Simulation summary

Q: What does DFT (r2SCAN) give for monoclinic LiNb2O5 in Cc, monoclinic?
A: The volume is 11.4 Å³/atom.

Task: estimate the DFT (r2SCAN) result for rhombohedral CuTi2N3 in R-3m, rhombohedral.
Answer: volume 10.8 Å³/atom

Q: What does PBEsol, harmonic give for La2Al in P63/mmc?
A: The lowest optical phonon at Γ (negative if imaginary) by PBEsol is 45 cm⁻¹, the highest phonon at Γ without the LO shift by PBEsol is 228 cm⁻¹, the lowest phonon among the waves that double the cell (negative if imaginary) by PBEsol is -44 cm⁻¹, the most imaginary phonon (negative, or 0 if there is none) by PBEsol is -44 cm⁻¹ and the top of the phonon spectrum by PBEsol is 231 cm⁻¹.

Task: estimate the DFT (r2SCAN) result for tetragonal Tc3Fe2RuGe2 in P-4m2, tetragonal.
Answer: volume 13.4 Å³/atom

Q: What does r2SCAN+D4 give for 3R-molybdenum sulfide selenide in R3m, rhombohedral?
A: The density is 5.93 g/cm³ and the energy above competing phases is 7 meV/atom.

Q: What does DFT (r2SCAN) give for monoclinic BaSn3Te2S2 in Pm, monoclinic?
A: The formation energy is -0.84 eV/atom.

Task: estimate the r2SCAN+rVV10 result for Cs2O in P-3m1.
Answer: exfoliation energy 11.3 meV/Å²

Task: estimate the Boltzmann equation in r2SCAN result for tetragonal BaMg2V2O8 in I41/acd, tetragonal.
Answer: share of the lattice thermal conductivity that is tunnelling between modes at 300 K by the Boltzmann equation in r2SCAN 25 % and mean width of the phonons, as a share of their frequency, in r2SCAN at 300 K 1.8 %

Q: What does r2SCAN, from the optical spectrum give for cubic Ru3AlC in Pm-3m, cubic?
A: The plasma energy of the free electrons is 4.05 eV.

Q: What does DFT (r2SCAN) give for cubic BaPdBi in P213, cubic?
A: The density is 7.76 g/cm³, the energy above competing phases is 62 meV/atom, the cohesive energy is 3.60 eV/atom and the states at Fermi level is 0.22 per eV per atom.

Q: What does hybrid DFT (HSE06) give for rhombohedral NH3F8 in R3m, rhombohedral?
A: The calculated least direct gap is 6.65 eV.

Task: estimate the the static χ⁽²⁾, static, by perturbation theory result for RbHTeO3 in P-1.
Answer: static d for like polarisations in the best direction 0.00 pm/V and powder's static d 0.00 pm/V

Task: estimate the DFT (r2SCAN) result for Na3BaSrN in P-3m1.
Answer: formation energy -0.32 eV/atom

Task: estimate the r2SCAN, of the electrons alone result for rhombohedral RbTlSb2Te4 in R-3m, rhombohedral.
Answer: birefringence 1.555 and refractive index 4.161

Task: estimate the DFT (r2SCAN) result for monoclinic Rb5Hf2Cl13 in C2/m, monoclinic.
Answer: highest vibration at Γ, without the longitudinal shift 334 cm⁻¹, strongest Raman line between 120 and 400 cm⁻¹ 334 cm⁻¹, scattering efficiency of the strongest Raman line between 120 and 400 cm⁻¹ 74.1 10⁻⁹ per cm and steradian, scattering efficiency of all the Raman lines between 120 and 400 cm⁻¹, longitudinal ones aside 220.9 10⁻⁹ per cm and steradian and share of the strongest Raman line between 120 and 400 cm⁻¹ in the spectrum's area 30 %

Q: What does DFT (r2SCAN) give for tetragonal CaMg2Cu2 in I4/mmm, tetragonal?
A: The volume is 20.5 Å³/atom.

Q: What does DFT (r2SCAN) give for IrSbS in Pmn21?
A: The net magnetic moment is 0.00 μB/atom.

Q: What does DFT (r2SCAN) give for tetragonal LaNiZnSi2 in I-4m2, tetragonal?
A: The formation energy is -0.67 eV/atom.

Task: estimate the DFT (r2SCAN) result for rhombohedral BaZr2SnO6 in R3m, rhombohedral.
Answer: net magnetic moment 0.00 μB/atom

Q: What does isotropic Eliashberg theory in PBEsol give for rhombohedral RaBaAu in R3m, rhombohedral?
A: The superconducting temperature by isotropic Eliashberg theory is 0.0 K.

Task: estimate the DFT (PBEsol) result for rhombohedral Ba2LaSbO6 in R-3, rhombohedral.
Answer: density 6.59 g/cm³

Task: estimate the r2SCAN+D4 result for triclinic TeF5 in P1, triclinic.
Answer: calculated band gap 4.25 eV

Task: estimate the DFT (r2SCAN) result for hexagonal KHgSb in P63/mmc, hexagonal.
Answer: formation energy -0.47 eV/atom

Q: What does DFT (r2SCAN) give for CsGaAs in P-6m2?
A: The volume is 33.0 Å³/atom.

Task: estimate the a calculation of effective masses (r2SCAN on HSE06's structure, without spin-orbit coupling) result for orthorhombic LiHgSeBr in Pmm2, orthorhombic (remark: or more).
Answer: hole mass in the heaviest direction 50 mₑ

Q: What does perturbation theory for the dielectric response (r2SCAN) give for pyrite-type MgSe2?
A: The electronic permittivity behind the polarons is 6.50.

Task: estimate the r2SCAN, harmonic result for trigonal Co2NiBe2B in P-3m1, trigonal.
Answer: mean force constant of Ni by r2SCAN 242 N/m

Q: What does r2SCAN with independent particles and G0W0's gap give for monoclinic NaAs in P21/c, monoclinic (gap: G0W0, wavelength: 589, thickness: 100)?
A: The spread of the onset of absorption between polarisations is 0.31 eV, the absorption coefficient at 589 nm is 11.80 per μm, the limiting solar efficiency of a film 100 nm thick is 22.6 % and the electronic permittivity by independent particles is 8.25.

Q: What does DFT (r2SCAN) give for cubic RuZn3 in Pm-3m, cubic?
A: The density is 9.24 g/cm³, the cohesive energy is 2.85 eV/atom and the states at Fermi level is 0.33 per eV per atom.

Task: estimate the DFT (r2SCAN) result for trigonal Ra3Ga3NbSi2O14 in P321, trigonal.
Answer: formation energy -2.83 eV/atom

Task: estimate the r2SCAN+rVV10 result for Ca3AsN in Imma.
Answer: density 3.29 g/cm³, energy above competing phases -152 meV/atom and cohesive energy 4.23 eV/atom

Q: What does DFT (r2SCAN) give for Y2Cu2In in Cmmm?
A: The formation energy is -0.43 eV/atom.